When an O atom (bonded to 1 In, 1 Ga and 1 Zn; 3.17 Å from the defect) at an O vacancy (charge +2; the missing O was bonded to 1 In, 1 Ga and 1 Zn; nearest metals In at 2.3 Å, Zn at 2.7 Å, Zn at 2.7 Å, Ga at 3.2 Å and Ga at 3.4 Å) in In-Ga-Zn oxide (amorphous, 4:2:3 metal atomic ratio) is calculated with r2SCAN (remark: not checked against measurements; a learned potential made the glass; includes a lasting rearrangement of the glass; without the cell's charged background, about 0.2 eV higher per unit of positive charge; with the core hole its sign may differ), the initial-state O 1s core-level binding energy shift relative to the O average in the defect-free film is -0.38 eV and the O 1s binding energy shift without final-state effects, relative to the same atom in the absence of the defect is -0.26 eV.
We ran PBEsol on the band of the O-H stretch of OH bonded to Si (2 modes per cell) at the reacting site after the step O-HfBr3* + H2O → O-HfBr2(OH)* + HBr (earlier: HfBr4 binds at O-H and loses Br as HBr) on hydroxylated (101) face of α-cristobalite SiO2 with 4.9 OH nm⁻² present as single silanols (simulation cell of 1.6 nm²) (remark: not checked against measurements; the product may have lower forms; rough, from few k-points) and found that its integrated IR absorption intensity per cell, summed over both in-plane polarisations is 660 km/mol.
We ran PBEsol ΔSCF on r2SCAN+rVV10 geometries on a C atom (in C6H16HfN2; bonded to 3 H and C; one of 2 alike) of the adsorbed product of the step O-H* + O-Hf(NEtMe)3* → (O)2Hf(NEtMe)2* + HNEtMe (earlier: Hf(NEtMe)4 binds at O-H and loses NEtMe as HNEtMe) on amorphous HfO2 surface at a coverage of 6.7 OH per nm² (θ = 0.84 nm⁻²) (remark: its lab check passed, but had no case like this; one small patch, and a learned potential made the glass; the product may have lower forms) and found that its binding energy E_b of the carbon 1s level with respect to the vacuum level of the surface without adsorbates (calibrated to one measured line) is 289.26 eV.
When a surface Ir atom (bonded to 9 Ir, and to Si of the adsorbate; 1.2 Å below the adsorbate-free surface's top heavy atom) beside intact adsorbed SiH3 on Ir(111)-(2×2) with 0.25 ML of O in fcc sites (θ = 0.98 nm⁻²) is calculated with RPBE ΔSCF on r2SCAN+rVV10 geometries (remark: its lab check passed, but had no case like this; at best metastable, as a reacted form is lower), the Ir 4f7/2 binding energy (referenced to the Fermi level, calibrated to one measured line) is 60.24 eV and the binding energy offset of the iridium 4f7/2 photoemission peak from the substrate's own peak is -0.57 eV.
When Cl transfer to the surface (WOCl4* → WOCl3* + Cl*) on the Si-terminated (112) slab of tetragonal WSi2 with a preadsorbed O layer of 12.1 atoms nm⁻² (A = 1.24 nm²) is calculated with harmonic transition-state theory on optB88-vdW//rev-vdW-DF2 (remark: the same calculation in rev-vdW-DF2 missed its lab check on clean surfaces' barriers; the surface itself rearranges; it may split as it lands; the barrier may be far too high, as the path may not begin at the reactant's lowest pose; the layer rearranges into a higher form than its reference, and a lower one may exist; may include a further rebuilding of the surface; a lower path, on which other bonds change too, may exist), the log10 of the forward rate constant in s⁻¹ at 200 °C is -6.8, the log10 of the forward rate constant in s⁻¹ at 300 °C is -3.6 and the log10 of the forward rate constant in s⁻¹ at 400 °C is -1.3.
When a C–Ca defect pair (C(O)–Ca(Al)) in corundum (Al2O3) (charge +1, atom: C with 2 O at 1.51 to 1.56 Å, 2 Al at 1.92 to 1.93 Å and 1 Ca at 2.46 Å, part of the defect) is calculated with r2SCAN ΔSCF (remark: such values missed their lab check), the initial-state contribution to the C 1s core-level shift relative to substitutional C on the Al site in charge state +1 is -5.71 eV.
We ran harmonic transition-state theory on rev-vdW-DF2 on scission of surface-bound HCOOH into surface-bound HCO and OH on Mo(321) predosed with Cl to 7.2 atoms/nm² (A = 1.11 nm²) (remark: this method missed its lab check on clean surfaces' barriers; the layer rearranges into a higher form than its reference, and a lower one may exist) and found that its log10 of the forward rate constant in s⁻¹ at 200 °C is 8.6, its log10 of the forward rate constant in s⁻¹ at 300 °C is 9.4 and its log10 of the forward rate constant in s⁻¹ at 400 °C is 9.9.
When dissolved Bi in Re in P63/mmc is calculated with RPBE on r2SCAN geometries (remark: the same calculation in r2SCAN missed its lab check on differences between solutes), the activation energy for vacancy-mediated diffusion at equilibrium, referenced to the most stable site is 4.26 eV.
We ran r2SCAN on Be_Ga at a perfect a-type screw dislocation in the basal plane in GaN (gallium nitride) in P63mc (Burgers vector 1/3⟨11-20⟩, line along ⟨11-20⟩, core structure: shuffle set, in the middle of a six-membered ring, one defect per 12.7 Å of line) (remark: this method missed its lab check in Si) and found that its defect–dislocation binding energy for q = -1, positive for attraction is 0.71 eV.
We ran RPBE//r2SCAN+rVV10 on the etch step Br(g) → Br (on the site's own Si), with the surface's Si-Si parted (the first reaction of Br• near the Si-Si chain bond of (*Si)(*SiF)SiF2; once the site has reacted with 1 F2) on Si(110) with every top Si atom bearing a single F (cell area 1.25 nm²) (remark: not checked against measurements; without the halogen atom's spin-orbit coupling) and found that its E(product) − E(separated reactants) is -1.30 eV.
When the reaction RhCl(CO)2* + H* → Rh(CO)2* + HCl* on Si-terminated MnP-type RhSi(011) (axes b < a < c) precovered with 12.6 H per nm² (A = 1.58 nm²) is calculated with harmonic transition-state theory on RPBE//rev-vdW-DF2 (remark: the layer rearranges into a higher form than its reference, and a lower one may exist; it may split as it lands; may be too fast, as any rise to the separated fragments isn't counted), the log10 of the forward rate coefficient in s⁻¹ per surface site at 200 °C, for unit coverages of the reactants is 1.3, the log10 of the forward rate coefficient in s⁻¹ per surface site at 300 °C, for unit coverages of the reactants is 3.4 and the log10 of the forward rate coefficient in s⁻¹ per surface site at 400 °C, for unit coverages of the reactants is 4.9.
When V diffusion along the (10-12)[1-210] symmetric tilt grain boundary in hcp Ru is calculated with RPBE (remark: the same calculation in r2SCAN missed its lab check; may depend on the cell's width), the V interstitial(cy) migration barrier along [10-1-1] is 1.84 eV.